Simulation summary

Measurements on Ga (Cmce) find a mean surface energy of 0.77 J/m² (293 K). When the (010) surface of α-Ga (3.8 Å thick layer) is calculated with LDA, the surface formation energy is 0.9 J m-2.

When the (010) surface of BeCd2SSe2 [Imm2] (6.1 Å film) is calculated with HSE06@PBE, the calculated band gap is 2.2 eV.

We ran vdW-DF-cx on a slab model of the (100) surface of VO2 (thickness: approx. 11 Å) and found that its total magnetic moment per atom is 0.3 μB per atom.

When the (001) surface of TiNiSi2 [Pmmn] (9.7 Å thick layer) is calculated with r²SCAN, the electronic density of states near the Fermi level (within about 0.2 eV) is 0.569 states/eV per atom.